PBEsol predicts that rhombohedral PbIn (R-3m) has a D(E) averaged from about 0.2 eV below to about 0.2 eV above E$_{F}$ of 0.451 states/eV per atom, a mean Fermi velocity ⟨v$_{F}$⟩ of 12.02 10⁵ m/s, a Drude plasma energy ħω_p averaged over directions of 8.524 eV, an ω$_{p}$ (basal plane) of 8.552 eV, a free-carrier plasma energy in the c direction of 8.467 eV and a bulk resistivity × MFP, directional mean of 8.980 10⁻¹⁶ Ω m².

PBE gives B2 NiAl (Pm-3m) (using the NiMn cell parameters) a D(E) averaged from about 0.2 eV below to about 0.2 eV above E$_{F}$ of 0.445 states/eV per atom, a mean Fermi velocity ⟨v$_{F}$⟩ of 7.031 10⁵ m/s and a largest single-site spin moment (m$_{max}$) of 0.000 μB.

PW91 gives monoclinic Ni$_{3}$Ga$_{2}$Sn$_{2}$ (Cm) (uniaxially strained by +2% along [100], zero transverse strain) a D(E) averaged from about 0.2 eV below to about 0.2 eV above E$_{F}$ of 0.485 states/eV per atom.

r²SCAN gives rhombohedral Li$_{4}$Au$_{2}$AgAl (R-3m) a D(E) averaged from about 0.2 eV below to about 0.2 eV above E$_{F}$ of 0.303 states/eV per atom.